DFT results

Crystal & System & Method & Remark & log10 of the forward rate constant from the adsorbed state (s⁻¹) at 250 °C \\
\hline
W(110) (clean surface) & reaction Mo(PhEt)2 → C16H19Mo* + H* (by C-H scission; Mo(PhEt)2 = bis(ethylbenzene)molybdenum) at a full inhibitor layer of aniline (bound by aniline → C6H6N* + ½ H2; 2.7 per nm²), less one molecule per cell,, 1.48 nm² cell, gas at 10 Pa & transition-state theory on rev-vdW-DF2//r²SCAN+rVV10 & not checked against measurements; crowded by its periodic images; with estimated vibrations & 11.7 \\